DFT results

indium monoxide (I4/mmm)
functional: r2SCAN+rVV10
lattice thermal conductivity along the most conductive direction at 300 K (BTE, r2SCAN): 26.11 W m⁻¹ K⁻¹

Zn2MoO4(SO3) (P21), temperature: 300
functional: r2SCAN meta-GGA
lattice thermal conductivity along the most conductive direction at 300 K (BTE, r2SCAN): 1.35 W m⁻¹ K⁻¹
lattice contribution to the thermal conductivity at 300 K (directional average, single isotope per element, r2SCAN + BTE): 1.22 W m⁻¹ K⁻¹
4-phonon to total scattering rate ratio for heat-carrying modes (phonon BTE, r2SCAN, 300 K): 18.5 %
κ-weighted median phonon MFP (r2SCAN, BTE, 300 K): 9.5 nm
κ_lat along the a axis at 300 K from the phonon Boltzmann equation in r2SCAN: 1.34 W m⁻¹ K⁻¹
lattice thermal cond. κ_latt ∥ b (T = 300 K, r2SCAN, Boltzmann eq.): 1.14 W m⁻¹ K⁻¹

Ag2HgSiTe4 (I-4), temperature: 300
functional: r2SCAN+rVV10
lattice thermal conductivity along the most conductive direction at 300 K (BTE, r2SCAN): 0.38 W m⁻¹ K⁻¹
lattice contribution to the thermal conductivity at 300 K (directional average, single isotope per element, r2SCAN + BTE): 0.38 W m⁻¹ K⁻¹
4-phonon to total scattering rate ratio for heat-carrying modes (phonon BTE, r2SCAN, 300 K): 34.5 %
κ-weighted median phonon MFP (r2SCAN, BTE, 300 K): 5.6 nm
κ_lat along the a axis at 300 K from the phonon Boltzmann equation in r2SCAN: 0.38 W m⁻¹ K⁻¹
lattice thermal cond. κ_latt ∥ b (T = 300 K, r2SCAN, Boltzmann eq.): 0.38 W m⁻¹ K⁻¹

CaBi2O4 (C2/m)
functional: r2SCAN+rVV10
lattice thermal conductivity along the most conductive direction at 300 K (BTE, r2SCAN): 6.35 W m⁻¹ K⁻¹

gallium arsenide
functional: r2SCAN meta-GGA
lattice thermal conductivity along the most conductive direction at 300 K (BTE, r2SCAN): 44.24 W m⁻¹ K⁻¹
κ_L(isotopically pure)/κ_L(natural) − 1 (r2SCAN, 300 K): 2.34 %

InGeSe3 (R-3), temperature: 300
functional: r2SCAN+rVV10
lattice thermal conductivity along the most conductive direction at 300 K (BTE, r2SCAN): 4.65 W m⁻¹ K⁻¹
lattice contribution to the thermal conductivity at 300 K (directional average, single isotope per element, r2SCAN + BTE): 3.54 W m⁻¹ K⁻¹
4-phonon to total scattering rate ratio for heat-carrying modes (phonon BTE, r2SCAN, 300 K): 6.2 %
κ-weighted median phonon MFP (r2SCAN, BTE, 300 K): 48.4 nm
κ_lat along the a axis at 300 K from the phonon Boltzmann equation in r2SCAN: 4.65 W m⁻¹ K⁻¹
lattice thermal cond. κ_latt ∥ b (T = 300 K, r2SCAN, Boltzmann eq.): 4.65 W m⁻¹ K⁻¹

Na2ZnGeO4 (Pc)
functional: r2SCAN meta-GGA
lattice thermal conductivity along the most conductive direction at 300 K (BTE, r2SCAN): 7.65 W m⁻¹ K⁻¹

CsK2Ag3As2 (R-3m)
functional: r2SCAN+rVV10
lattice thermal conductivity along the most conductive direction at 300 K (BTE, r2SCAN): 1.15 W m⁻¹ K⁻¹

barium tetratitanate (Pmmn)
functional: r2SCAN meta-GGA
lattice thermal conductivity along the most conductive direction at 300 K (BTE, r2SCAN): 3.53 W m⁻¹ K⁻¹

CdBeS2 (I-42d)
functional: r2SCAN meta-GGA
lattice thermal conductivity along the most conductive direction at 300 K (BTE, r2SCAN): 9.76 W m⁻¹ K⁻¹

BaTb2Te4 (Pnma)
functional: r2SCAN meta-GGA
lattice thermal conductivity along the most conductive direction at 300 K (BTE, r2SCAN): 2.15 W m⁻¹ K⁻¹

chalcopyrite copper aluminum disulfide (I-42d)
functional: r2SCAN meta-GGA
lattice thermal conductivity along the most conductive direction at 300 K (BTE, r2SCAN): 7.13 W m⁻¹ K⁻¹
κ_L(isotopically pure)/κ_L(natural) − 1 (r2SCAN, 300 K): 0.36 %

chalcopyrite CdSiSb2
functional: r2SCAN+rVV10
lattice thermal conductivity along the most conductive direction at 300 K (BTE, r2SCAN): 6.10 W m⁻¹ K⁻¹

Ga4GeSb2Te (I-42m)
functional: r2SCAN meta-GGA
lattice thermal conductivity along the most conductive direction at 300 K (BTE, r2SCAN): 13.31 W m⁻¹ K⁻¹

Cd6PtO8 (Fm-3m)
functional: r2SCAN meta-GGA
lattice thermal conductivity along the most conductive direction at 300 K (BTE, r2SCAN): 5.25 W m⁻¹ K⁻¹

kesterite Cu2BeSnSe4
functional: r2SCAN+rVV10
lattice thermal conductivity along the most conductive direction at 300 K (BTE, r2SCAN): 6.56 W m⁻¹ K⁻¹

SrZnAsF (P4/nmm)
functional: r2SCAN meta-GGA
lattice thermal conductivity along the most conductive direction at 300 K (BTE, r2SCAN): 4.87 W m⁻¹ K⁻¹

NaMn2(PO4)(P2O7) (C2/c), temperature: 300
functional: r2SCAN meta-GGA
remark: without scattering by spins
lattice thermal conductivity along the most conductive direction at 300 K (BTE, r2SCAN): 2.03 W m⁻¹ K⁻¹
lattice contribution to the thermal conductivity at 300 K (directional average, single isotope per element, r2SCAN + BTE): 1.56 W m⁻¹ K⁻¹
κ_lat along the a axis at 300 K from the phonon Boltzmann equation in r2SCAN: 1.05 W m⁻¹ K⁻¹
lattice thermal cond. κ_latt ∥ b (T = 300 K, r2SCAN, Boltzmann eq.): 1.84 W m⁻¹ K⁻¹
c-axis lattice thermal conductivity at 300 K from the Boltzmann transport equation with r2SCAN: 2.03 W m⁻¹ K⁻¹

Cd5SeS4 (R3m)
functional: r2SCAN+rVV10
lattice thermal conductivity along the most conductive direction at 300 K (BTE, r2SCAN): 6.64 W m⁻¹ K⁻¹

LiIn5O8 (F-43m)
functional: r2SCAN meta-GGA
lattice thermal conductivity along the most conductive direction at 300 K (BTE, r2SCAN): 11.72 W m⁻¹ K⁻¹

Cd2SnSiP4 (I-4)
functional: r2SCAN+rVV10
lattice thermal conductivity along the most conductive direction at 300 K (BTE, r2SCAN): 12.70 W m⁻¹ K⁻¹

NaAlTe2 (I4/mcm)
functional: r2SCAN+rVV10
lattice thermal conductivity along the most conductive direction at 300 K (BTE, r2SCAN): 2.01 W m⁻¹ K⁻¹

zinc-blende beryllium polonide
functional: r2SCAN+rVV10
lattice thermal conductivity along the most conductive direction at 300 K (BTE, r2SCAN): 53.77 W m⁻¹ K⁻¹

Sr6SnO8 (Fm-3m)
functional: r2SCAN meta-GGA
lattice thermal conductivity along the most conductive direction at 300 K (BTE, r2SCAN): 5.39 W m⁻¹ K⁻¹
κ_L(isotopically pure)/κ_L(natural) − 1 (r2SCAN, 300 K): 0.68 %